Simulation summary

r²SCAN gives intermetallic Pd2AgZn (Fm-3m, cubic) (at 4 GPa) a length of lattice vector a of 6.168 Å, a volumetric mass density of 10.93 g/cm^3, a nearest-neighbor distance averaged over all atoms of 2.671 Å, a minimum distance from Pd to its nearest neighbors of 2.671 Å, a longest Pd–neighbour distance in the first coordination sphere of 2.671 Å and a ΔV/V_0 of -2.494 %.
r2SCAN+D3(BJ) gives In3GaSe2S2 (R3m, rhombohedral) (at 6 GPa) a length of lattice vector a of 3.753 Å, a c-axis lattice parameter of 46.01 Å, a volumetric mass density of 5.649 g/cm^3, a nearest-neighbor distance averaged over all atoms of 2.488 Å, a minimum distance from Ga to its nearest neighbors of 2.436 Å and a longest Ga–neighbour distance in the first coordination sphere of 2.550 Å.
Experiment gives unstrained AuIn2 (CaF2 type, Fm-3m) a = 6.51 Å. Experiment gives unstrained AuIn2 (Fm-3m) a density of 10.3 g/cm³. r²SCAN predicts that fluorite-type AuIn2 (+1.6% strain applied along the [111] axis) has a length of lattice vector a of 6.582 Å, a volumetric mass density of 9.939 g/cm^3, a nearest-neighbor distance averaged over all atoms of 2.845 Å, a minimum distance from Au to its nearest neighbors of 2.845 Å, a longest Au–neighbour distance in the first coordination sphere of 2.867 Å and an average strain perpendicular to the loading direction of -0.650 %.
r²SCAN gives strontium silicide (Sr3Si5) (P-62m, hexagonal) a length of lattice vector a of 7.192 Å, a c-axis lattice parameter of 4.547 Å, a volumetric mass density of 3.287 g/cm^3 and a nearest-neighbor distance averaged over all atoms of 2.717 Å.